DFT results

Compound & Space group & experimental value & Functional & Result \\
\hline
tetragonal Bi2 Cu2 O4 Te2 Th1 & I4/mmm & - & r2SCAN & nearest-neighbour Bi–O distance 2.35 Å; nearest-neighbour Th–O distance 2.43 Å; nearest-neighbour Cu–Te distance 2.65 Å \\
NpH2Br & R-3m & - & r2SCAN+rVV10 & electric field gradient V$_{zz}$ at Br 2.72 ×10²¹ V/m²; electric field gradient asymmetry η at the bromine nucleus 0.22; abs(C$_Q$) for Br 20.3 MHz; highest Br NQR frequency 10.2 MHz \\
Yb2FeS4 & Fd-3m & - & r2SCAN & Yb atomic magnetic moment μ(Yb) 0.59 μ_B; Fe atomic magnetic moment μ(Fe) 3.68 μ_B; S atomic magnetic moment μ(S) 0.13 μ_B \\
tetragonal Ca1 F8 Li2 Zr1 & I$\bar{4}$ & - & r2SCAN+SOC & electronic band gap at the r2SCAN+SOC level 6.95 eV \\
Li3Mg5PbSb3 & R3m & - & r2SCAN+rVV10 & average QTAIM charge of Li 0.87 e; average QTAIM charge of Mg 1.54 e; average QTAIM charge of Pb -2.98 e; average QTAIM charge of Sb -2.44 e \\
InNbO4 & P2/c & bulk modulus 179 GPa (wolframite) & r2SCAN & B$_0$ 182 GPa \\
SrMg2Ga & P4/nmm & - & r2SCAN & λ$_{dip}$ (reflectance) 590 nm; reflectance at the dip minimum 65 % \\
triclinic Ag1 K2 Np2 Se6 & P$\bar{1}$ & - & r2SCAN+rVV10 & average QTAIM charge of K 0.81 e; average QTAIM charge of Ag 0.46 e; average QTAIM charge of Np 1.91 e; average QTAIM charge of Se -0.98 e \\
tetragonal Ba1 P2 Si2 & P4$_2$mc & - & r2SCAN & per-atom electron population of the occupied Ba(5p) states 6.0; occupied Ba 5p band centre relative to the VBM -13.49 eV; per-atom electron population of the occupied Si(3p) states 2.6; per-atom electron population of the occupied P(3p) states 4.2; occupied P 3p band centre relative to the VBM -2.61 eV \\
orthorhombic B2 Co6 Ge1 & Immm & - & r2SCAN & per-atom electron population of the occupied B(2p) states 2.8; DOS-weighted average of E − E$_F$ over occupied B 2p states -5.36 eV \\
TlAgHgCl5 & C2/c & - & r2SCAN+rVV10 & DOS-weighted average of E − E$_F$ over occupied Hg 5d states -5.93 eV; per-atom electron population of the occupied Cl(3p) states 5.5; DOS-weighted average of E − E$_F$ over occupied Cl 3p states -2.30 eV \\
WP4O12 & C2/c & - & r2SCAN+U & ⟨μ$_{spin}$(W)⟩ including induced moments 2 μ_B \\
trigonal Ag1 F6 Mg1 & P$\bar{3}$1c & - & r2SCAN & average QTAIM atomic volume of Ag 10.8 Å3; average QTAIM atomic volume of Mg 4.6 Å3; average QTAIM atomic volume of F 13.6 Å3 \\
tetragonal Ge1 La1 Ni1 & I4$_1$md & - & r2SCAN & shear modulus 33.7 GPa; Young's modulus of elasticity 90.3 GPa; Poisson's ratio σ 0.34; density 7.08 g/cm³; hydrostatic bulk modulus 93.5 GPa; universal anisotropy index (5G_V/G$_R$ + K$_V$/K$_R$ − 6) 0.09 \\
monoclinic Bi3 Mn1 O7 & Pm & - & r2SCAN+U & largest sphere-integrated spin magnetic moment 2.66 μ_B; energy change from the most favourable altermagnetic order to the most favourable competing order -68 meV per magnetic atom \\
monoclinic F9 Fr1 Ti3 & C2/m & - & HSE06 & computed band gap in one spin channel 8.96 eV \\
monoclinic Ni5 Pd12 Pt1 & C2/m & - & r2SCAN & shortest Pd–Pd bond length 2.64 Å; nearest-neighbour Ni–Pd distance 2.65 Å; nearest-neighbour Pd–Pt distance 2.69 Å \\
monoclinic Mn1 O13 Pb4 Sb3 & Cm & - & r2SCAN+U & per-atom electron population of the occupied Pb(6s) states 1.8; occupied Pb 6s band centre relative to the VBM -6.24 eV; per-atom electron population of the occupied Pb(6p) states 1.0; occupied Pb 6p band centre relative to the VBM -3.86 eV; per-atom electron population of the occupied Mn(3d) states 4.9; occupied Mn 3d band centre relative to the VBM -3.64 eV \\
Mo12NiSi3 & Pmmm & - & r2SCAN & heat of formation -0.24 eV atom⁻¹ \\
tetragonal Ir1 Ni2 Rh9 & P4/mmm & - & r2SCAN & heat of formation 0.01 eV atom⁻¹ \\
monoclinic As2 Ba1 Cr1 O8 & C2/m & - & HSE06 & computed smallest direct band-gap energy E$_g$,dir 2.42 eV \\
Y3RuGa3Si2 & P-62m & - & r2SCAN & nearest-neighbour Ru–Ga distance 2.65 Å; nearest-neighbour Ga–Si distance 2.71 Å; nearest-neighbour Y–Ru distance 2.87 Å \\
tetragonal Ca2 Cr1 Ge3 Pt4 & P$\bar{4}$m2 & - & r2SCAN & density 10.1 g/cm³ \\
LuIrSi & Pnma & - & r2SCAN & elastic stiffness C11 275 GPa; elastic stiffness C12 84.3 GPa; elastic stiffness C13 126 GPa; elastic stiffness C22 286 GPa; elastic stiffness C23 139 GPa; elastic stiffness C33 257 GPa \\